DFT results

Calculations on In2AuPd2Ag (space group P3m1) with MACE-MPA-0 (machine-learned potential) (remark: without LO-TO splitting) yield a highest Γ-point phonon frequency of 146 cm^-1.
Calculations on CoCrO3 (space group R3c) with PET-OMat-S (machine-learned potential) (remark: not the ground state; without LO-TO splitting) yield a highest Γ-point phonon frequency of 624 cm^-1.
Calculations on Sc2MgSiO6 (space group P-6m2) with MACE-MPA-0+D3(BJ) (machine-learned potential) (remark: without LO-TO splitting) yield a highest Γ-point phonon frequency of 1031 cm^-1.
Calculations on AlCrHfC (space group P63mc) with PET-OMat-S (machine-learned potential) (remark: without LO-TO splitting) yield a highest Γ-point phonon frequency of 624 cm^-1.
With PBE+D3(BJ), we obtain for Cd2Li (space group P6/mmm) (using the LiAg2 cell parameters) (remark: without LO-TO splitting) a highest Γ-point phonon frequency of 285 cm^-1.
With DFT-PBE, we obtain for antiperovskite GaCr3N (-2.4% (001) biaxial strain) (remark: without LO-TO splitting) a highest Γ-point phonon frequency of 744 cm^-1.
Calculations on Ni4Lu3YSb4 (space group P-43m) (under 6 GPa pressure) with DFT-PBEsol (remark: without LO-TO splitting) yield a highest Γ-point phonon frequency of 241 cm^-1.
With PET-OMAD-S (machine-learned potential), we obtain for GaInPAs (space group P3m1) (uniaxially strained by +2.25% along [0001], zero transverse strain) (remark: without LO-TO splitting) a highest Γ-point phonon frequency of 315 cm^-1.
Calculations on AlGaIn2O6 (space group P-6m2) with DFT-PBEsol (remark: without LO-TO splitting) yield a highest Γ-point phonon frequency of 717 cm^-1.
With DFT-PBE, we obtain for GeSi5 (space group P3m1) (at 3 GPa) (remark: without LO-TO splitting) a highest Γ-point phonon frequency of 509 cm^-1.
With optB88-vdW, we obtain for AlB2-type TiB2 (space group P6/mmm) (remark: without LO-TO splitting) a highest Γ-point phonon frequency of 863 cm^-1.
With DFT-PBEsol, we obtain for CdY (space group Pm-3m) (using the YZn cell parameters) (remark: without LO-TO splitting) a highest Γ-point phonon frequency of 166 cm^-1.